Simulation summary

Crystal	Space group	Functional	Bulk modulus B [GPa]
Ga$_4$GeSb$_2$Se	I$\bar{4}$, tetragonal	r²SCAN+rVV10	58
Co$_2$Ir	Cmcm, orthorhombic	DFT (r2SCAN)	221
CsK$_2$Ag$_3$As$_2$	R$\bar{3}$m, rhombohedral	r²SCAN+rVV10	28
NiAs-type ScTe	P63/mmc	DFT (PBEsol)	71